We ran hybrid DFT (HSE06) on lutetium zirconium oxide (Lu₂ZrO₅) (space group C2/c, monoclinic) and found that its computed minimum direct band gap is 6.024 eV.

When HLuSeTe (space group Pm, monoclinic) (constrained to the YHTeSe lattice) is calculated with rVV10 (remark: without LO-TO splitting), the highest Γ-point phonon frequency is 2243 1/cm.